Calculated properties

Task: estimate the PBEsol on HSE06 geometries result for an N dangling bond (backed by three Ga) (charge +1; 0.9 Å into the GaN from the interface at the N face (000-1) of GaN; nearest its centre are N at 0.0 Å, O at 1.5 Å and Ga at 1.9 Å) in a stack of HfO2/GaN(0001) interface (remark: atoms' shifts narrowly missed their lab check; one small model of the interface; the defect has rebonded away from its first site).
Answer: change in N 1s binding energy on introducing the defect (initial-state model, single atom, lower in value of 2 kinds of site 3.1 Å from the defect centre) 0.01 eV, defect-induced N 1s core-level binding energy shift (initial-state approximation, single atom at 3.1 Å from the defect centre, higher-valued of 2 groups there) 0.18 eV, defect-induced initial-state N 1s binding-energy shift for one atom 3.2 Å from the defect center (3rd highest value among 3 site types at that distance) 0.12 eV, initial-state N 1s core-electron binding energy shift (ΔCEBE) induced by the defect on one atom lying 3.2 Å from its centre, the 2nd of 3 classes at that radius from highest to lowest value 0.20 eV, defect-induced N 1s XPS binding energy shift in the initial-state approximation for the one atom of the highest-valued of 3 types located 3.2 Å from the center of the defect 0.27 eV and initial-state contribution to the defect-induced Hf 4f binding-energy shift of an atom 3.2 Å from the defect's center 0.34 eV

Q: What does PBEsol on HSE06 geometries give for an N dangling bond (backed by two Si and one Al) with Se in place of the N (charge +1; spin moment 1 μB; 1.4 Å into the amorphous Si3N4 from the interface at the metal face (0001) of Al0.25Ga0.75N; nearest its centre are Se at 0.0 Å, Si at 2.3 Å and Si at 2.3 Å) in a stack of Si3N4 on the polar faces of Al0.25Ga0.75N (remark: atoms' shifts narrowly missed their lab check; one small model of the interface; its carriers may lie in a trap of the stack's own)?
A: The defect-induced N 1s core-level binding energy shift (initial-state approximation, single atom at 3.1 Å from the defect centre, higher-valued of 2 groups there) is 0.41 eV, the change in N 1s binding energy on introducing the defect (initial-state model, single atom, lower in value of 2 kinds of site 3.2 Å from the defect centre) is 0.34 eV, the defect-induced N 1s core-level binding energy shift (initial-state approximation, single atom at 3.2 Å from the defect centre, higher-valued of 2 groups there) is 0.45 eV, the initial-state contribution to the defect-induced Si 2p binding-energy shift of an atom 3.3 Å from the defect's center is 0.45 eV, the initial-state contribution to the defect-induced N 1s binding-energy shift of an atom 3.3 Å from the defect's center is 0.47 eV and the defect-induced initial-state N 1s binding-energy shift for one atom 3.4 Å from the defect center (3rd highest value among 3 site types at that distance) is 0.28 eV.

Task: estimate the PBEsol on r2SCAN geometries result for Si on Ti's site (in the electrode's outer plane that the polarization points towards; nearest its centre are Si at 0.0 Å, N at 1.8 Å and O at 1.8 Å) in a stack of orthorhombic Hf0.5Zr0.5O2 capacitor with TiN(111) electrodes and an excess of 5.6 oxygen atoms per nm² (remark: atoms' shifts narrowly missed their lab check; one small model of the interface; the oxide has a head-to-head domain wall).
Answer: initial-state contribution to the defect-induced N 1s binding-energy shift of an atom 1.8 Å from the defect's center -0.18 eV, initial-state contribution to the defect-induced O 1s binding-energy shift of an atom 1.8 Å from the defect's center 0.10 eV, change in N 1s binding energy on introducing the defect (initial-state model, single atom, lower in value of 2 kinds of site 1.9 Å from the defect centre) -0.22 eV, defect-induced N 1s core-level binding energy shift (initial-state approximation, single atom at 1.9 Å from the defect centre, higher-valued of 2 groups there) -0.14 eV, initial-state contribution to the defect-induced O 1s binding-energy shift of an atom 1.9 Å from the defect's center 0.17 eV and initial-state contribution to the defect-induced O 1s binding-energy shift of an atom 2.6 Å from the defect's center -0.26 eV

Q: What does PBEsol on HSE06 geometries give for an N vacancy (charge 0; spin moment 1 μB; 4.3 Å into the amorphous Si3N4 from the interface; nearest its centre are Si at 1.6 Å, Si at 1.7 Å and Si at 2.0 Å) in a stack of (001)Si/Si3N4 structure (remark: atoms' shifts narrowly missed their lab check; one small model of the interface)?
A: The defect-induced N 1s core-level binding energy shift (initial-state approximation, single atom at 2.9 Å from the defect centre, higher-valued of 2 groups there) is 0.19 eV, the change in N 1s binding energy on introducing the defect (initial-state model, single atom, lower in value of 2 kinds of site 3.0 Å from the defect centre) is -0.11 eV, the defect-induced N 1s core-level binding energy shift (initial-state approximation, single atom at 3.0 Å from the defect centre, higher-valued of 2 groups there) is 0.09 eV, the initial-state contribution to the defect-induced N 1s binding-energy shift of an atom 3.1 Å from the defect's center is 0.14 eV, the initial-state contribution to the defect-induced Si 2p binding-energy shift of an atom 3.2 Å from the defect's center is 0.08 eV and the initial-state contribution to the defect-induced Si 2p binding-energy shift of an atom 3.3 Å from the defect's center is 0.08 eV.

Q: What does PBEsol on r2SCAN geometries give for N on O's site (0.7 Å outside the electrode's outer plane; nearest its centre are N at 0.0 Å, N at 1.4 Å and Ti at 2.0 Å) in a stack of O-enriched TiN(001)/monoclinic ZrO2(010)/TiN(001) heterostructure (O excess of 5.5 nm⁻²) (remark: atoms' shifts narrowly missed their lab check; one small model of the interface; includes a wider rearrangement of the stack; atoms move off their sites)?
A: The initial-state contribution to the defect-induced N 1s binding-energy shift of an atom 1.4 Å from the defect's center is 0.62 eV, the change in Ti 2p binding energy on introducing the defect (initial-state model, single atom, lower in value of 2 kinds of site 2.0 Å from the defect centre) is -0.74 eV, the defect-induced Ti 2p core-level binding energy shift (initial-state approximation, single atom at 2.0 Å from the defect centre, higher-valued of 2 groups there) is -0.58 eV, the initial-state contribution to the defect-induced O 1s binding-energy shift of an atom 2.3 Å from the defect's center is 0.07 eV, the initial-state contribution to the defect-induced Zr 3d binding-energy shift of an atom 2.3 Å from the defect's center is 0.28 eV and the defect-induced initial-state O 1s binding-energy shift for one atom 2.8 Å from the defect center (3rd highest value among 3 site types at that distance) is -0.29 eV.